Simulation summary

cubic GaIrLi2 (F-43m, No. 216), structure optimized with r2SCAN / GGA-PBEsol / product of bulk resistivity and electron mean free path, ρ₀λ, for constant mean free path 10.2 ×10⁻¹⁶ Ω m²
tetragonal Ir2BaP2 (I4/mmm, No. 139), structure optimized with r2SCAN / HSE / ρλ along the a axis at constant λ 15.1 ×10⁻¹⁶ Ω m² / ρ₀λ product along c (constant mean free path approximation) 15.7 ×10⁻¹⁶ Ω m² / ρλ product (constant mean free path, from the direction-averaged conductivity) 15.3 ×10⁻¹⁶ Ω m²